DFT results

PBEsol run on Al3 Cu4 Mo1 (space group P4/mmm, no. 123), in the MoRu4Al3 lattice finished: total magnetic moment per atom = 0.06 μB per atom